compound, space group, system, functional, remark, E_ads(S) from r2SCAN [eV]
Pd4AgHg3, "P4/mmm, No. 123", -, r²SCAN, −0.92 eV on another face, -0.72
Pd2PtB, "Pnma, No. 62", slab: large, r²SCAN, −1.38 eV on another face, -0.88
Ni2Cu5Sn4Sb4(0001), "P-3m1, No. 164", slab: large, r²SCAN, -, 0.00